First-principles data

With r²SCAN+rVV10, we obtain for a surface Ga atom (bonded to 3 N, and to N of the adsorbate; 0.1 Å below the adsorbate-free surface's top heavy atom) beside intact adsorbed aniline on clean (10-10)-oriented GaN surface (coverage 1.01 per nm²) a Ga-N bond length (min) of 1.84 Å, a max. Ga-N bond distance of 1.93 Å and a length of the Ga-N bond to the adsorbed species of 2.10 Å.